First-principles data

Silicon impurity atoms dissolved in HfN (#225) (chemical potentials bounded by the elemental phases or spontaneous vacancy formation, competing compounds not considered) was studied in PBEsol on r²SCAN geometries (remark: the same calculation in r2SCAN missed its lab check), where its activation energy for Hf-vacancy-mediated diffusion at equilibrium under Hf-rich conditions, referenced to the most stable site equals 7.64 eV, its Hf-rich equilibrium activation enthalpy of diffusion via V_N, with its most stable site as the zero of energy equals 3.40 eV, its N-rich equilibrium activation enthalpy of diffusion via V_Hf, with its most stable site as the zero of energy equals 4.14 eV and its activation energy for N-vacancy-mediated diffusion at equilibrium under N-rich conditions, referenced to the most stable site equals 7.48 eV.